## ordered Ge0.0625Si0.9375 (space group P-1), (113)-oriented surface, GeSi15 termination above GeSi15, from the bulk band edges
HSE06 results
CBM depth below vacuum: 4.12 eV

## Y-211 (Y211), (100)-oriented surface, YO2 termination above BaO, from the bulk band edges
r2SCAN results
CBM depth below vacuum: 2.39 eV

## Zn3Mn3O8 (zinc manganese oxide) (space group C2/m), (11-1)-oriented surface, Mn2O4 termination above Zn, from the bulk band edges
HSE06 results
CBM depth below vacuum: 5.49 eV

## neptunium triiodide (space group Cmcm), (041)-oriented surface, I termination above I, I, Np and I, from the bulk band edges
r2SCAN+rVV10 results
CBM depth below vacuum: 4.17 eV

## Na2Ga2GeSe6 (space group Fdd2), (100)-oriented surface, Se termination above Na, from the bulk band edges
HSE06 results
CBM depth below vacuum: 3.63 eV

## boron nitride (space group P63/mmc), (0001)-oriented surface, BN termination above BN, from the bulk band edges
r2SCAN+rVV10 results
CBM depth below vacuum: 1.71 eV
experiment: BN (cubic, F-43m): electron affinity -0.3 eV

## stannite Cu2CdSnS4 (space group I-42m), (102) surface, ending in 2 S over Cu2CdSn, from the bulk band edges
HSE06 results
CBM depth below vacuum: 4.70 eV

## C3H12Li2N6O7S (space group C2/c), (100)-oriented surface, H termination above O, from the bulk band edges
HSE06 results
CBM depth below vacuum: 0.17 eV

## double perovskite La2NiRuO6, (10-1)-oriented surface, 2 O termination above O, from the bulk band edges
r2SCAN results
CBM depth below vacuum: 4.00 eV

## Ba2ScO3F (space group I4mm), (100)-oriented surface, Ba2ScO3F termination above Ba2ScO3F, from the bulk band edges
r2SCAN results
CBM depth below vacuum: 0.06 eV

## Ba2TiS4 (barium titanium sulfide) (space group Pnma), (100)-oriented surface, Ba termination above 2 S, S, Ti and BaS, from the bulk band edges
HSE06 results
CBM depth below vacuum: 2.80 eV

## Zn2SnSiAs4 (space group I-42m), (101) surface, ending in Sn over As, from the bulk band edges
r2SCAN results
CBM depth below vacuum: 4.09 eV

## Sr4RuO6 (strontium ruthenium oxide) (space group R-3c), (01-12)-oriented surface, O termination above Sr, from the bulk band edges
HSE06 results
CBM depth below vacuum: 2.92 eV

## γ-manganese sulfide (space group P63mc), (10-10)-oriented surface, MnS termination above MnS, from the bulk band edges
r2SCAN results
CBM depth below vacuum: 3.59 eV

## FeNF2 (space group C2/m), (401)-oriented surface, F termination above Fe, from the bulk band edges
HSE06 results
CBM depth below vacuum: 2.82 eV

## Ba2Si5N8 (space group Pmn21), (001) surface, ending in Si over Ba, from the bulk band edges
HSE06 results
CBM depth below vacuum: -0.41 eV